Calculated properties

gaseous RhF(NH2)⁻, triplet, anion of: amidofluororhodium; ωB97X-D3(BJ); Hirshfeld charge on the Rh atom -0.10 e; Hirshfeld charge on the F atom -0.49 e; Hirshfeld charge on the amido ligand -0.41 e; Hirshfeld spin population on the Rh atom 1.77; Hirshfeld spin population on the F atom 0.09; Hirshfeld spin population on the amido ligand 0.13
gaseous Rh(acac)2⁺, singlet, cation of: bis(acetylacetonato)rhodium; ωB97X-D3(BJ) (remark: a ground state's spin is unsure); Hirshfeld charge on the Rh atom 0.74 e; Hirshfeld charge on each acetylacetonato ligand 0.13 e
gaseous Rh(NH2)2, name: diamidorhodium; ωB97X-D3(BJ); Hirshfeld charge on the Rh atom 0.31 e; Hirshfeld charge on each amido ligand -0.16 e; Hirshfeld spin population on the Rh atom 0.94; Hirshfeld spin population on each amido ligand 0.03
gaseous Rh(acac)(cod)⁺, doublet, cation of: (acetylacetonato)(1,5-cyclooctadiene)rhodium; ωB97X-D3(BJ); Hirshfeld charge on the Rh atom 0.59 e; Hirshfeld charge on the acetylacetonato ligand -0.03 e; Hirshfeld charge on the 1,5-cyclooctadiene ligand 0.44 e; Hirshfeld spin population on the Rh atom 0.94; Hirshfeld spin population on the acetylacetonato ligand 0.04; Hirshfeld spin population on the 1,5-cyclooctadiene ligand 0.02
gaseous RhCp(C2H4)2⁺, doublet, cation of: (cyclopentadienyl)bis(ethylene)rhodium; ωB97X-D3(BJ); Hirshfeld charge on the Rh atom 0.43 e; Hirshfeld charge on the cyclopentadienyl ligand 0.27 e; least positive Hirshfeld charge on one ethylene ligand 0.14 e; most positive Hirshfeld charge on one ethylene ligand 0.16 e; Hirshfeld spin population on the Rh atom 0.56; Hirshfeld spin population on the cyclopentadienyl ligand 0.27
gaseous RhCp(N2)⁺, doublet, cation of: (cyclopentadienyl)(dinitrogen)rhodium; ωB97X-D3(BJ); Hirshfeld charge on the Rh atom 0.49 e; Hirshfeld charge on the cyclopentadienyl ligand 0.37 e; Hirshfeld charge on the dinitrogen ligand 0.14 e; Hirshfeld spin population on the Rh atom 0.69; Hirshfeld spin population on the cyclopentadienyl ligand 0.27; Hirshfeld spin population on the dinitrogen ligand 0.04
gaseous Rh(EtCp)2⁺, singlet, cation of: bis(ethylcyclopentadienyl)rhodium; ωB97X-D3(BJ); Hirshfeld charge on the Rh atom 0.45 e; Hirshfeld charge on each ethylcyclopentadienyl ligand 0.28 e
gaseous Rh(Me-amd)(CO)⁺, doublet, cation of: carbonyl(N,N'-dimethylacetamidinato)rhodium; ωB97X-D3(BJ); Hirshfeld charge on the Rh atom 0.46 e; Hirshfeld charge on the N,N'-dimethylacetamidinato ligand 0.43 e; Hirshfeld charge on the carbonyl ligand 0.11 e; Hirshfeld spin population on the Rh atom 0.52; Hirshfeld spin population on the N,N'-dimethylacetamidinato ligand 0.49; Hirshfeld spin population on the carbonyl ligand -0.01
gaseous Rh(MeCp)(cod)⁻, doublet, anion of: (1,5-cyclooctadiene)(methylcyclopentadienyl)rhodium; ωB97X-D3(BJ) (remark: the ion is at best metastable); Hirshfeld charge on the Rh atom 0.32 e; Hirshfeld charge on the methylcyclopentadienyl ligand -0.61 e; Hirshfeld charge on the 1,5-cyclooctadiene ligand -0.71 e; Hirshfeld spin population on the Rh atom 0.71; Hirshfeld spin population on the methylcyclopentadienyl ligand 0.17; Hirshfeld spin population on the 1,5-cyclooctadiene ligand 0.11
gaseous RhCl(CO)⁻, doublet, anion of: carbonylchlororhodium; ωB97X-D3(BJ); Hirshfeld charge on the Rh atom -0.10 e; Hirshfeld charge on the Cl atom -0.54 e; Hirshfeld charge on the carbonyl ligand -0.36 e; Hirshfeld spin population on the Rh atom 1.06; Hirshfeld spin population on the Cl atom 0.01; Hirshfeld spin population on the carbonyl ligand -0.06
gaseous Rh(EtCp)(CO)2⁺, doublet, cation of: dicarbonyl(ethylcyclopentadienyl)rhodium; ωB97X-D3(BJ); Hirshfeld charge on the Rh atom 0.37 e; Hirshfeld charge on the ethylcyclopentadienyl ligand 0.40 e; Hirshfeld charge on each carbonyl ligand 0.12 e; Hirshfeld spin population on the Rh atom 0.52; Hirshfeld spin population on the ethylcyclopentadienyl ligand 0.36; Hirshfeld spin population on each carbonyl ligand 0.06
gaseous Rh(Me-amd)(C2H4), name: (N,N'-dimethylacetamidinato)(ethylene)rhodium; ωB97X-D3(BJ); Hirshfeld charge on the Rh atom 0.28 e; Hirshfeld charge on the N,N'-dimethylacetamidinato ligand -0.11 e; Hirshfeld charge on the ethylene ligand -0.16 e